According to PBEsol, N diffusion along the coincidence interface of Ru(0001) with N-terminated wurtzite AlN(000-1) (matched at 4:3 surface cells, rotated by 30°, AlN strained by 0.5% and 0.5%) (remark: the same calculation in r2SCAN missed its lab check; an idealized interface) has a nitrogen interstitial migration energy in the [21̄1̄0] direction of 1.35 eV and a nitrogen interstitial migration energy in the [011̄0] direction of 1.35 eV. According to r2SCAN, N diffusing through the bulk of bcc Ta (remark: this method missed its lab check) has a migration barrier of interstitial N of 1.55 eV.